Computed values

palladium diffusion in the Ir lattice was studied in DFT-PBEsol (remark: the same calculation in r2SCAN missed its lab check), where its migration barrier of the pair of substitutional Pd and a vacancy on Ir sites equals 2.74 eV.